Computed values

Q: What does r2SCAN+U give for tetragonal FePaSi<sub>2</sub>O<sub>8</sub> (space group No. 119)?
A: The mean Bader basin volume (Fe) is 8.0 Å³, the mean Bader basin volume (Pa) is 14.1 Å³, the mean Bader basin volume (Si) is 2.8 Å³ and the mean Bader basin volume (O) is 13.5 Å³.

Q: What does DFT-r2SCAN give for La2AlSn (space group P21/m)?
A: The mean Bader basin volume (La) is 27.6 Å³, the mean Bader basin volume (Al) is 29.1 Å³ and the mean Bader basin volume (Sn) is 40.2 Å³.

Task: estimate the DFT-r2SCAN result for tetragonal Cu<sub>2</sub>As (space group No. 129).
Answer: mean Bader basin volume (Cu) 11.6 Å³ and mean Bader basin volume (As) 18.8 Å³

Q: What does DFT-r2SCAN give for monoclinic Ni<sub>2</sub>Pt (space group No. 12)?
A: The mean Bader basin volume (Ni) is 10.5 Å³ and the mean Bader basin volume (Pt) is 16.1 Å³.